Simulation summary

monoclinic P21/c Hf₀.₅Zr₀.₅O₂ doped with 6.25% Ti on the cation sites, epitaxially strained to the (001) plane of the polar phase at +1% biaxial strain, in its own lowest-energy orientation, single Hf₁₅Zr₁₅Ti₂O₆₄ SQS
functional: r2SCAN+rVV10
ECN(Ti): 5.8
mean bond distance of Ti to its bonded neighbours: 2.020 angstrom
ECN(Hf): 6.8
mean bond distance of Hf to its bonded neighbours: 2.135 angstrom
ECN(Zr): 6.7
mean bond distance of Zr to its bonded neighbours: 2.146 angstrom